DFT results

According to r²SCAN+rVV10 with HSE06 band edges, Cmcm KCuO2(110) on I-42d CuGaSe2(101) has a valence offset (film less substrate) of -1.65 eV and a conduction offset (film less substrate) of -0.0728 eV.
At the r²SCAN+rVV10 with HSE06 band edges level, P42/nmc HgI2(001) on P4/nmm NdOCl(001) (remark: 4f levels left out) shows a valence offset (film less substrate) of 1.55 eV and a conduction offset (film less substrate) of -2.62 eV.
According to r²SCAN+rVV10 with HSE06 band edges, hexagonal CdSe (11-20) deposited on GeAsSe (001) has a valence offset (film less substrate) of -0.0266 eV and a conduction offset (film less substrate) of -0.847 eV.
At the r²SCAN+rVV10 with HSE06 band edges level, MgSe (100) deposited on ZrMo2O8 (001) shows a valence offset (film less substrate) of 3.18 eV and a conduction offset (film less substrate) of 1.38 eV.
At the r²SCAN+rVV10 with HSE06 band edges level, P-3m1 CaMg2N2(10-11) on I-42d CuInS2(101) shows a valence offset (film less substrate) of 0.817 eV and a conduction offset (film less substrate) of 2.93 eV.
At the r²SCAN+rVV10 with HSE06 band edges level, GaSb (110) deposited on Th3P4 (110) shows a valence offset (film less substrate) of 0.728 eV and a conduction offset (film less substrate) of 0.796 eV.
At the r²SCAN+rVV10 with HSE06 band edges level, K2Se (110) deposited on GaAs (100), fit 2 shows a valence offset (film less substrate) of -1.03 eV and a conduction offset (film less substrate) of 0.624 eV.
According to r²SCAN+rVV10 with HSE06 band edges, P3121 Se(10-10) on I-42d CuGaS2(101) has a valence offset (film less substrate) of 0.194 eV and a conduction offset (film less substrate) of -0.414 eV.
According to r²SCAN+rVV10 with HSE06 band edges, KF (100) deposited on B6O (10-11), fit 2 has a valence offset (film less substrate) of -4.53 eV and a conduction offset (film less substrate) of 1.07 eV.
According to r²SCAN+rVV10 with HSE06 band edges, LuN (100) deposited on MgSb2O6 (100) has a valence offset (film less substrate) of 1.99 eV and a conduction offset (film less substrate) of -0.214 eV.
According to r²SCAN+rVV10 with HSE06 band edges, P21/c HfO2(10-1) on P-1 HfZrO4(101) [baddeleyite (-101)] has a valence offset (film less substrate) of -0.000349 eV and a conduction offset (film less substrate) of 0.297 eV.